First-principles data

Task: estimate the rev-vdW-DF2 result for interstitial P in the subsurface of Co/Si-terminated CoSi₂(110) (P in its lowest-energy position at depths up to 2.15 Å, 1.2 atoms nm⁻²).
Answer: vibrational frequency of P in the fixed host (lowest of three modes) 302 cm⁻¹, vibrational frequency of P in the fixed host (middle of three modes) 313 cm⁻¹ and vibrational frequency of P in the fixed host (highest of three modes) 354 cm⁻¹